Calculated properties

Ge3As4 (P63/m) / DFT-PBEsol / density of states within about 0.4 eV of the Fermi level: 0.287 states/eV per atom